Computed values

- Ir-Co compound IrCo3 [Imm2]: PBEsol net magnetization 1.26 μB per atom
- D1a Ni4W: HSE06 (remark: doubtful: it includes the strain energy of another functional's geometry) formation enthalpy 0.06 eV/atom
- Ti-Nb-Fe-Ru compound Ti6Nb3FeRu2 [Cmmm], -1.5% strain applied along the [100] axis: PBEsol near-Fermi-level density of states (DOS, window half-width ≈ 0.4 eV) 0.857 states/eV per atom, strain-induced change in total energy 1.344 meV atom⁻¹, uniaxial stress (tension positive) -1.800 GPa
- MoCo2CuAl4 [R-3m]: PBEsol near-Fermi-level density of states (DOS, window half-width ≈ 0.2 eV) 0.802 states/eV per atom